Ti2Pt2SiGe (P-4m2, #115), superlattice period 2 + 2 / DFT (PBE) (remark: doubtful) / mean electron effective mass: 0.54 m_e
DyIr3B2 (P6/mmm, #191) / DFT (PBEsol) / volume: 13.2 Å³/atom
MoS2, 2D sheet, bilayer, 180° twist, S above a hollow site / r2SCAN meta-GGA / ionization energy: 5.59 eV
ZrCrCN (P3m1, #156) / MACE-MPA-0 (machine-learned potential) / volume: 10.6 Å³/atom
CdMnO2 (P3m1) / MACE-MPA-0 (machine-learned potential) (remark: not the ground state) / bulk modulus: 88 GPa
Cs2CdPbBr6 (P4/mmm, #123), superlattice period 1 + 1 / DFT (PBEsol) / mean electronic relative permittivity: 4.279 / long-wavelength refractive index (mean over directions): 2.069
Sn2SeS3 (C2, #5) / r2SCAN meta-GGA (remark: doubtful) / hole mass (harmonic mean over directions): 0.670 m_e
InTe, 2D sheet, bilayer, 180° twist, Te on top of Te / DFT-LDA / computed smallest direct gap: 1.138 eV
PtNiSiGe (Pm, #6), superlattice period 1 + 1 / r2SCAN meta-GGA (remark: doubtful: it includes the strain energy of another functional's geometry) / formation energy: -0.43 eV/atom
ZnCdHg2S4 (Pm, #6), superlattice period 3 + 3 / DFT (PBEsol) / formation energy: -0.42 eV/atom
ZnHg2STe2 (P3m1, #156) / DFT (PBE) / density: 6.729 g/cm³ / mean distance to the nearest neighbour: 2.675 Å / lattice constant a: 4.423 Å / lattice constant c: 10.98 Å / mean distance from Zn to its 4 nearest neighbours: 2.624 Å
LaYGe4 (P6/mmm, #191), superlattice period 2 + 2 / DFT (PBEsol) / density of states within about 0.4 eV of the Fermi level: 0.532 states/eV per atom
HfZrGeSiO8 (I-4, #82), superlattice period 1 + 1 / DFT (PBEsol) / mean electron effective mass: 2.53 m_e
TiCoSi (Pnma, #62) / PET-OMat-S (machine-learned potential) / volume: 13.0 Å³/atom
CdBr2, 2D sheet, two stacked monolayers, same orientation, bromine above deeper-lying bromine / HSEsol / electron affinity: 3.88 eV
Mo4NiPtAg2 (Pmm2, #25), superlattice period 1 + 1 / DFT (PBE) / mean distance from Ni to its 12 nearest neighbours: 2.761 Å